Computed values

compound  case  method  remark  result
BPSG with an atomic ratio B:P:Si = 3:2:14 (modeled as Si28B6P4O75)  reaction B-O + HCl → B-Cl + H-O of one molecule with one B-O bond, at one 1.35 Å bond picked for a low product, with the attacked B bonded to 3 O, and the leaving O to 1 B and 1 Si at an angle of 134° to the bond, before the molecule comes  r²SCAN+rVV10  the glass is a bond-switching model  q_Bader(attacked B) 2.44 e; net Bader charge on the departing O -1.61 e
amorphous SiBCN with 8 at.% H (Si28B24N54C8H10 model)  reaction B-C + NH3 → B-NH2 + H-C of one molecule with one B-C bond, at one 1.64 Å bond picked for a low transition state and for a low product, with the attacked B bonded to 1 N and 2 C, and the leaving C to 2 B and 2 Si at angles of 91°, 117° and 121° to the bond, at the transition state  r²SCAN+rVV10  the glass is a bond-switching model  q_Bader(attacked B) 2.12 e; net Bader charge on the departing C -2.51 e; atoms-in-molecules (AIM) net charge of the molecule's nitrogen -1.56 e; atoms-in-molecules (AIM) net charge of the transferred hydrogen 0.44 e